Formula, Space group, Case, Method, Remark, Result, observed
(11-20) CuAl2SiN4 surface, No. 187, film thickness 6.3 Å, DFT (PBE), -, ionization energy 5.2 eV, -
(11-20) ordered Ga0.5Al0.5P surface, No. 160, film thickness 3.9 Å, DFT (PBE), -, conduction band minimum below the vacuum level 3.7 eV, -
Si4C, No. 119, "substitutional Sb on the Si site (site 5 of 5), 2.5% Sb substitution", r2SCAN meta-GGA, -, mean density of states in a window of roughly ±0.4 eV centred on EF 0.081 states/eV per atom, -
Pt2Si3 (platinum silicide), No. 194, "(0001) surface plane, film thickness 6.1 Å", rSCAN, doubtful: it includes the strain energy of another functional's geometry, E_surf 1.3 J/m2, -
ordered Mg0.2Zn0.8S, No. 44, -, r2SCAN+D3(BJ)-ATM, -, effective mass of electrons 0.21 m_e, -
Y3Au2 intermetallic, No. 127, -, MACE-MPA-0 (machine-learned potential), -, E_form -0.7 eV/atom, -
YCo2Ge2 (yttrium cobalt germanide), No. 139, "(100) surface plane, film thickness 7.8 Å", DFT (PBEsol), -, E_surf 2.0 J/m2, -
BiSbTe3, -, two-dimensional (2D) nanosheet, DFT (PBEsol), -, ionization energy 5.3 eV, -
InSc2N3 (indium scandium nitride), No. 71, "(010) surface plane, film thickness 9.1 Å", GLLB-SC, -, calculated smallest direct gap 3.054 eV, -
Si6Ge5Sn, No. 156, "neutral native Ge interstitial, 36 atoms per supercell, pure elements as reference", MACE-MPA-0 (machine-learned potential), -, energy of formation 2.0 eV, -
MgAu2PbSn2 intermetallic, No. 160, "substitutional Ge on the Sn site (3-fold site), 7.14% Ge substitution", DFT (PBEsol), -, length of lattice vector a 4.582 angstrom; c 23.88 angstrom; average distance from the impurity site to the 3 nearest atoms 2.667 angstrom; volume change per atom -0.598 %, -
ordered Mg0.75Cd0.25O, No. 221, -, r2SCAN meta-GGA, -, modulus of rigidity (Hill average) 97.30 GPa; VRH Young's modulus 243.3 GPa; energy relative to the composition-weighted average of CdO and MgO in their Fm-3m forms 152.0 meV per atom; Voigt-Reuss-Hill Poisson ratio ν_VRH 0.251; isotropic aggregate VP 7.736 km s⁻¹; isotropic aggregate VS 4.464 km s⁻¹, -
ilmenite-type magnesium metasilicate, -, "neutral Si-on-Mg antisite, 40-atom simulation cell", r2SCAN0+D4, doubtful, calculated largest eigenvalue gap in the neighborhood of the Fermi level 5.272 eV, "undoped MgSiO3 (enstatite, Pbca): band gap = 8.8 eV (300 K, normal-incidence specular reflectance)"
alpha-tungsten, -, -, DFT (PBE), -, mean density of states in a window of roughly ±0.4 eV centred on EF 0.453 states/eV per atom, -
PbZnSeTe, No. 160, "two-dimensional (2D) nanosheet, 4L", PBE+D3(BJ), doubtful, conduction band minimum below the vacuum level 4.4 eV, -
(100) BaRh2AsP surface, No. 107, film thickness 4.0 Å, PW91, -, mean density of states in a window of roughly ±0.2 eV centred on EF 1.050 states/eV per atom, -
(010) Rh2O3(II)-type indium(III) oxide surface, -, film thickness 5.5 Å, PBE0@PBE, -, ionization energy 7.9 eV, In2O3 (Ia-3): ionisation energy = 8.15 eV
Cd2Zn2S3Se, Pmm2, -, Stillinger-Weber (force field), -, volume per atom 23 Å3/atom, -
(100) alpha-sodium azide surface, -, film thickness 8.9 Å, HSE06@PBE, -, ionization energy 6.3 eV, -
(11-20) In2AlNP2 surface, No. 156, film thickness 7.7 Å, HSE06 hybrid DFT, -, calculated band gap 1.6 eV, -
Al2Cu intermetallic, No. 164, "neutral Cu vacancy, 27-atom simulation cell", DFT (PBEsol), -, mean density of states in a window of roughly ±0.4 eV centred on EF 0.288 states/eV per atom, -
(11-20) GaAlNAs surface, No. 156, film thickness 10.6 Å, DFT (PBEsol), -, conduction band minimum below the vacuum level 4.2 eV, -
ordered PtS0.8Se1.2, No. 1, -, PBE+D3(BJ), -, length of lattice vector a 3.690 angstrom; unit-cell parameter b 7.971 angstrom; c 10.28 angstrom, -
SrFe2O3, Cmmm, "(100) surface, 5.8 Å film", DFT (PBEsol), -, WF 3.2 eV, -